Simulation summary

TPSS run on tetragonal LaH2 [P42/mnm] finished: average DOS within approximately ±0.2 eV of the Fermi level = 0.493 states/eV per atom
PBE+D3 run on SrAl2Si2 [P-3m1] finished: average DOS within approximately ±0.2 eV of the Fermi level = 0.113 states/eV per atom
DFT (PBE) run on monoclinic PdNi3Si4 [Pm], -1% strain applied along the [100] axis finished: average DOS within approximately ±0.2 eV of the Fermi level = 0.309 states/eV per atom, total energy per atom referenced to zero strain = 0.882 meV atom⁻¹, uniaxial stress (tension positive) = -1.916 GPa
DFT (r2SCAN) run on WTiS3Se [P3m1] (remark: doubtful) finished: average DOS within approximately ±0.2 eV of the Fermi level = 0.116 states/eV per atom
SCAN run on PbMoO3 [Pm-3m], at 20 GPa finished: average DOS within approximately ±0.2 eV of the Fermi level = 0.359 states/eV per atom
WC run on rhombohedral VMoN2 [R-3m] finished: average DOS within approximately ±0.2 eV of the Fermi level = 0.817 states/eV per atom, mean Fermi speed = 3.943 10⁵ m/s
DFT (PBEsol) run on rhombohedral Hf2Nb2CrN5 [R3m], biaxially strained by -4.5% in the (0001) plane finished: average DOS within approximately ±0.2 eV of the Fermi level = 0.340 states/eV per atom, spin polarisation of the electronic states near the Fermi level = 2.69 %, max. atomic spin moment ms = 2.128 μB, total energy per atom referenced to zero strain = 71.23 meV atom⁻¹, direction-averaged in-plane stress σip (positive for tension) = -25.14 GPa
DFT (PBEsol) run on tetragonal Mo3Al5 [P4/mmm], shear strain of +3% between the [110] and [001] directions finished: average DOS within approximately ±0.2 eV of the Fermi level = 0.693 states/eV per atom
DFT (r2SCAN) run on tetragonal Mn6AuAlC2 [P4/mmm], at the lattice parameters of Mn6CuAlC2 finished: average DOS within approximately ±0.2 eV of the Fermi level = 0.449 states/eV per atom, spin polarisation of the electronic states near the Fermi level = -21.45 %, max. atomic spin moment ms = 3.032 μB
LAK run on tetragonal Fe4SeTe3 [P4mm] finished: average DOS within approximately ±0.2 eV of the Fermi level = 0.596 states/eV per atom, spin polarisation of the electronic states near the Fermi level = 0.77 %, max. atomic spin moment ms = 2.801 μB
DFT (PBEsol) run on VRe4 [Fmmm] finished: average DOS within approximately ±0.2 eV of the Fermi level = 0.944 states/eV per atom
DFT (PBE) run on hexagonal Cu2CdSn [P-6m2] finished: average DOS within approximately ±0.2 eV of the Fermi level = 0.469 states/eV per atom, mean Fermi speed = 9.458 10⁵ m/s
SCAN run on orthorhombic V2HfTa2C5 [Immm], biaxially strained by +1.6% in the (010) plane (remark: doubtful: the k-mesh, or the interpolation on it, may be too coarse) finished: average DOS within approximately ±0.2 eV of the Fermi level = 0.372 states/eV per atom
SCAN run on TaMo2N3 [P-3m1], at 3 GPa finished: average DOS within approximately ±0.2 eV of the Fermi level = 0.544 states/eV per atom
rSCAN run on trigonal Nb6CN2 [P-3m1], biaxially strained by -3% in the (0001) plane (remark: doubtful: the average over energy may be far from the value at the Fermi level itself, and can even change the other way) finished: average DOS within approximately ±0.2 eV of the Fermi level = 0.433 states/eV per atom
DFT (PBEsol) run on hexagonal PrRu3B2 [P6/mmm], biaxially strained by -3% in the (0001) plane finished: average DOS within approximately ±0.2 eV of the Fermi level = 1.377 states/eV per atom, max. atomic spin moment ms = 0.150 μB, total energy per atom referenced to zero strain = 72.44 meV atom⁻¹, direction-averaged in-plane stress σip (positive for tension) = -15.24 GPa, spin polarisation of the electronic states near the Fermi level = 9.92 %